Computed values

When amorphous Si64N16H15O5 at 2.135 g/cm³ is calculated with r2SCAN (remark: a learned potential made the glass), the total dielectric constant (electronic + ionic) is 11.876.
We ran r2SCAN on amorphous Ti55Ge45 oxide (remark: a learned potential made the glass) and found that its total dielectric constant (electronic + ionic) is 16.051.
When amorphous Ge38La31Nb31 oxide is calculated with r2SCAN (remark: a learned potential made the glass), the total dielectric constant (electronic + ionic) is 14.530.
We ran r2SCAN on AlCaBaSiO$_{x}$ glass (Al:Ca:Ba:Si = 60:26:8:6) (remark: a learned potential made the glass) and found that its total dielectric constant (electronic + ionic) is 9.798.